Calculated properties

Task: estimate the r2SCAN+rVV10 result for C14H10N4O3 (P-1).
Answer: nearest neighbours (C–C) 1.38 Å

Task: estimate the r2SCAN+U result for Ti3Sn2V(PO4)6 (R3).
Answer: field gradient Vzz (V) 7.23 ×10²¹ V/m², field gradient's asymmetry (V) 0.00, quadrupole coupling size (V) 9.09 MHz and highest NQR line (V) 1.95 MHz

Task: estimate the DFT-r2SCAN result for Sc3Al (P63/mmc).
Answer: nearest neighbours (Sc–Sc) 3.06 Å and nearest neighbours (Sc–Al) 3.09 Å

Q: What does DFT-r2SCAN give for FeGa2Se4 (P-42m)?
A: The magnetic moment is 0.00 μB/atom.

Q: What does r2SCAN+rVV10 give for K3CePu2S6 (C2/m)?
A: The mean Bader basin volume (K) is 21.1 Å³, the mean Bader basin volume (Ce) is 20.5 Å³, the mean Bader basin volume (Pu) is 20.9 Å³ and the mean Bader basin volume (S) is 33.5 Å³.

Q: What does r2SCAN+rVV10 give for C16H8N6 (P21/c)?
A: The volume is 10.6 Å³/atom.

Q: What does r2SCAN shifted to the HSE06 gap give for BiScUO6 (P-31c)?
A: The refractive index at long wavelengths is 2.22, the electronic permittivity is 4.94, the refractive index at 589 nm is 2.31, the birefringence at long wavelengths is 0.109, the birefringence at 589 nm is 0.108 and the Abbe number is 19.

Q: What does DFT-r2SCAN give for T2-W5SiB2?
A: The mean interband ε2 from 800 to 2500 nm is 63.

Task: estimate the r2SCAN+U result for FeTi4(PO4)6 (P-1).
Answer: mean Bader charge (Fe) 1.58 e, mean Bader charge (Ti) 2.51 e, mean Bader charge (P) 3.91 e and mean Bader charge (O) -1.46 e

Q: What does r2SCAN+rVV10 give for C11H12N4O7S (P1)?
A: The electron density of states mass is 7.4 m_e, the effective density of conduction states at 300 K is 5.1e+20 per cm³, the distance to the next conduction band is 0.13 eV, the hole density of states mass is 14 m_e, the effective density of valence states at 300 K is 1.3e+21 per cm³ and the distance to the next valence band is 0.23 eV.

Task: estimate the DFT-r2SCAN result for SrHgCd (P-6m2).
Answer: reflectance (450 nm) 57 %, reflectance (550 nm) 60 %, reflectance (633 nm) 65 % and reflectance (650 nm) 67 %

Task: estimate the DFT-r2SCAN result for Ba2CoPdN (P4/mmm).
Answer: mean interband ε2 from 800 to 2500 nm 12